Calculated properties

LiNbFeSn in F-43m, neutral Sn-on-Fe antisite, 32-atom cell by r2SCAN (remark: doubtful) => mean outward shift of the defect site's first shell of neighbours 0.150 Å, largest shift of a host atom 0.157 Å
Mg2MnS6Sc2, (110) surface slab, ~10 Å thick, indexed on the ordered crystal's axes, outermost S replaced by Se by PBEsol => magnetic moment 0.45 μB per atom
Bi3InSb2Te9, neutral Te vacancy (site 7 of 9) in a sheet, 30-atom cell, from the pure elements by SevenNet-l3i5 (machine-learned potential) => formation energy 0.79 eV
rhombohedral Ag3SSe3Ta in R3m, neutral vacant silver site, 32-atom supercell, referenced to the pure elements by GAM (remark: doubtful: it includes the strain energy of another functional's geometry) => formation energy 0.50 eV